Task: estimate the mBEEF result for chalcopyrite magnesium silicon arsenide.
Answer: ΔEf -0.42 eV atom⁻¹

Q: What does PET-OMat-S (machine-learned potential) give for In₄GaSb₅ (I4̄)?
A: The ΔEf is -0.11 eV atom⁻¹.

Q: What does PET-MAD-S 1.6 (machine-learned potential) give for Rb₂BaZn₂S₄ (P1̄) (P1̄ site ordering, fraction of unlike pairs = 50%)?
A: The ΔEf is -1.45 eV atom⁻¹.

Q: What does r²SCAN+rVV10 give for Pt2Zr2MoWS12 (C2) (remark: doubtful: it includes the strain energy of another functional's geometry)?
A: The ΔEf is -0.91 eV atom⁻¹.

Task: estimate the DFT-PBEsol result for Bi₂Mo₂O₇ (Fd3̄m).
Answer: ΔEf -1.58 eV atom⁻¹

Q: What does DFT-r2SCAN give for SrTe₃ (P4̄2₁m)?
A: The ΔEf is -0.93 eV atom⁻¹.

Q: What does DFT-PBEsol give for SrSnSe₂ (Pmc2₁)?
A: The ΔEf is -1.25 eV atom⁻¹.

Task: estimate the r²SCAN+rVV10 result for InGaAl5P7 (R3m) (remark: doubtful: it includes the strain energy of another functional's geometry).
Answer: ΔEf -0.63 eV atom⁻¹

Task: estimate the DFT-r2SCAN result for TlRbLa₂O₄ (P6̄m2).
Answer: ΔEf -2.69 eV atom⁻¹

Task: estimate the PET-MAD-S 1.6 (machine-learned potential) result for CaPbTe₂ (P4/mmm).
Answer: ΔEf -1.21 eV atom⁻¹

Task: estimate the AM05 result for Ga₇P₃As₃Sb (Imm2) (remark: doubtful: it includes the strain energy of another functional's geometry).
Answer: ΔEf -0.31 eV atom⁻¹

When CuSeO3 (orthorhombic, Pbca) is measured, the formation enthalpy is -431.5 kJ/mol (298 K).
Task: estimate the SevenNet-0 (machine-learned potential) result for copper selenite (P2₁/m).
Answer: ΔEf -0.50 eV atom⁻¹